Simulation summary

| compound | symmetry | method | DOS at the Fermi level (SOC included) [per eV per atom] |
|---|---|---|---|
| Ni6Sb | No. 166 | r²SCAN | 0.84 |